Within DFT (r2SCAN), glassy Si0.75Al0.25O0.401N0.982 (remark: a learned potential made the glass) is found to have a DC dielectric constant of 8.152.

amorphous Ta87Zr13 oxide was studied in r2SCAN+rVV10 (remark: a learned potential made the glass; this method failed its lab check; its conductivities tend to be low), where its harmonic (Allen-Feldman) thermal conductivity at 600 K equals 0.823 W m⁻¹ K⁻¹.